DFT results

Formula	Symmetry	Method	Result
ditantalum pentoxide	C2/m	PET-OMat-S (machine-learned potential)	lowest optical phonon at the zone centre (negative if imaginary) 91.35 cm⁻¹
HgCd3S2Se2	P3m1	PBEsol	formation energy -0.48 eV/atom